Crystal; Symmetry; Method; Largest local magnetic moment (spin contribution) [μB]
BaCr2B2O7; C2; PBE+U; 2.840